{"formula": "trigonal Pt₃Co₃Mo₄", "sg": "P3m1, trigonal", "xc": "MACE-MPA-0 (machine-learned potential)", "lowest optical phonon at the zone centre (negative if imaginary) [cm⁻¹]": -54.63}